Simulation summary

[r2SCAN] Σ79 (10 7 3)[-111] symmetric tilt grain boundary in bcc W: nearest-neighbour W–W spacing (minimum) = 2.47 Å